formula  space group  functional  remark  result
BaSiN2  P4_12_12  r²SCAN  -  crystallographic density D_x 5.48 g/cm3; cohesive energy (E_coh) 5.33 eV/atom
olivine-type NaHoGeO4  -  r²SCAN  4f moments left out  total magnetic moment per atom 0.00 μB/atom
PbSnI4  P2/m  r²SCAN  -  largest principal effective mass of holes 1.47 m₀; energy separation to the next band at the valence band maximum 1.13 eV; closest approach in energy of the next band to the lowest conduction band in the vicinity of the CBM 0.60 eV; smallest separation ΔE_min to the next band for near-edge hole states 0.51 eV; energy of the lowest opposite-spin conduction state above the conduction band minimum 0.00 eV; absolute VBM offset between spin channels 0.00 eV
Bi2MgTiO6 (bismuth magnesium titanate)  P2_1/c  HSE06  -  calculated smallest direct gap 3.59 eV
Na2Sr2PbO5  P-1  r²SCAN  -  Debye average elastic wave velocity (v_m) 3.21 km s⁻¹; maximum speed of sound in any direction 5.35 km s⁻¹; min. single-crystal sound speed (all directions) 2.63 km s⁻¹; longitudinal acoustic impedance of the polycrystalline aggregate 28.6 MRayl; Cahill minimum thermal conductivity κ_min at 300 K 0.90 W/mK
NaSn5  Pmmm  r²SCAN  -  electrical resistivity due to phonon scattering at 300 K along the least resistive direction 11.78 μΩ cm; resistivity anisotropy ρ_max/ρ_min 2.94; ρ_ph(77 K) from Ziman's formula with r2SCAN 4.41 μΩ cm; temperature coefficient of resistivity (TCR) due to electron-phonon scattering at 300 K, calculated with r2SCAN 0.341 % per K; r2SCAN Drude scattering time τ at 300 K 5.3 fs; Drude plasma frequency calculated with r2SCAN 6.80 eV
LaAgNb4O12  P1  r²SCAN  -  total magnetic moment per atom 0.00 μB/atom
Rb2WO4 (rubidium tungstate)  Fddd  HSE06  -  calculated band gap 6.02 eV
Li2IrH2  I4/mmm  r²SCAN  -  volume 9.0 Å³/atom
GeH3F  Cmc2_1  HSE06  -  calculated band gap 6.63 eV
Mg3Pt3Ge2Bi  I-4m2  r²SCAN  -  crystallographic density D_x 9.45 g/cm3; formation energy with respect to competing phases 43 meV/atom; cohesive energy (E_coh) 4.17 eV/atom; Fermi-level density of states 0.40 per eV per atom
PdAu2O4  P4/m  r²SCAN  -  ΔH_f -0.29 eV/atom